First-principles data

gaseous Ru(MeCp)(NH2), name: amido(methylcyclopentadienyl)ruthenium by B2GP-PLYP-D3(BJ)//ωB97X-D3(BJ) (remark: not checked against measurements) → vertical ionization energy 7.01 eV, adiabatic ionization energy 6.84 eV, adiabatic electron affinity 0.28 eV, anion vertical detachment energy 0.45 eV
gaseous SnH2(CO), name: carbonyldihydridotin by CCSD(T)//ωB97X-D3(BJ) (remark: not checked against measurements) → vertical ionization energy 8.62 eV, adiabatic ionization energy 8.20 eV, adiabatic electron affinity 0.69 eV, anion vertical detachment energy 1.15 eV
gaseous IrHCl2, name: dichlorohydridoiridium by PBE0-D3(BJ)//ωB97X-D3(BJ) (remark: not checked against measurements) → vertical ionization energy 9.59 eV, adiabatic ionization energy 9.54 eV, vertical electron affinity 2.69 eV, adiabatic electron affinity 2.82 eV, anion vertical detachment energy 3.00 eV
gaseous ScMe3, name: trimethylscandium by ωB97M-V//ωB97X-D3(BJ) (remark: not checked against measurements) → vertical ionization energy 8.94 eV, adiabatic ionization energy 8.17 eV, vertical electron affinity 0.35 eV, adiabatic electron affinity 0.53 eV, anion vertical detachment energy 0.65 eV
gaseous GeH2(OMe)2, name: dimethoxygermane by CCSD(T)//ωB97X-D3(BJ) (remark: not checked against measurements) → vertical ionization energy 10.40 eV, adiabatic ionization energy 9.68 eV
gaseous Mo(C2H4)(CO)4, name: tetracarbonyl(ethylene)molybdenum by r2SCAN-D4//ωB97X-D3(BJ) (remark: not checked against measurements) → vertical ionization energy 8.09 eV, adiabatic ionization energy 7.94 eV, vertical electron affinity 1.21 eV, adiabatic electron affinity 1.78 eV, anion vertical detachment energy 2.15 eV
gaseous ZnEt(NHtBu), name: (tert-butylamido)(ethyl)zinc by ωB97M-V//ωB97X-D3(BJ) (remark: not checked against measurements) → vertical ionization energy 7.81 eV, adiabatic ionization energy 7.59 eV
gaseous GeH2(OH), name: dihydrido(hydroxo)germanium by CCSD(T)//ωB97X-D3(BJ) (remark: not checked against measurements) → vertical ionization energy 8.48 eV, adiabatic ionization energy 7.49 eV, vertical electron affinity 0.98 eV, adiabatic electron affinity 1.70 eV, anion vertical detachment energy 2.47 eV
gaseous GeMe2(SiH3), name: dimethyl(silyl)germanium by B2GP-PLYP-D3(BJ)//ωB97X-D3(BJ) (remark: not checked against measurements) → vertical ionization energy 7.29 eV, adiabatic ionization energy 6.46 eV, vertical electron affinity 0.80 eV, adiabatic electron affinity 1.55 eV, anion vertical detachment energy 2.17 eV
gaseous Zn(MeCp), name: (methylcyclopentadienyl)zinc by B2GP-PLYP-D3(BJ)//ωB97X-D3(BJ) (remark: not checked against measurements) → vertical ionization energy 7.73 eV, adiabatic ionization energy 7.40 eV, vertical electron affinity 1.18 eV, adiabatic electron affinity (the anion is rearranged) 1.86 eV, anion vertical detachment energy (the anion is rearranged) 2.69 eV
gaseous ScEtCl2, name: dichloro(ethyl)scandium by PBE0-D3(BJ)//ωB97X-D3(BJ) (remark: not checked against measurements) → vertical ionization energy 9.22 eV, adiabatic ionization energy 8.34 eV, vertical electron affinity 0.74 eV, adiabatic electron affinity (the anion is rearranged) 1.18 eV, anion vertical detachment energy (the anion is rearranged) 1.59 eV
gaseous WOF, name: fluorooxotungsten by PBE0-D3(BJ)//ωB97X-D3(BJ) (remark: not checked against measurements) → vertical ionization energy 9.56 eV, adiabatic ionization energy 8.83 eV, vertical electron affinity 1.59 eV
gaseous Hdmap, name: 1-dimethylamino-2-propanol by ωB97M-V//ωB97X-D3(BJ) → vertical ionization energy 8.76 eV, adiabatic ionization energy 7.53 eV
gaseous ZnMe(CF3), name: methyl(trifluoromethyl)zinc by CCSD(T)//ωB97X-D3(BJ) → vertical ionization energy 10.55 eV
gaseous AlMe(NH3), name: ammine(methyl)aluminium by r2SCAN-D4//ωB97X-D3(BJ) (remark: not checked against measurements) → vertical ionization energy 6.33 eV, adiabatic ionization energy 6.03 eV
gaseous Co(CO)(NO)(OH2), name: aqua(carbonyl)(nitrosyl)cobalt by ωB97M-V//ωB97X-D3(BJ) (remark: not checked against measurements; spin-contaminated) → vertical ionization energy 6.92 eV, adiabatic ionization energy 6.58 eV, vertical electron affinity 0.19 eV, adiabatic electron affinity (the anion is in loosely held pieces) 1.12 eV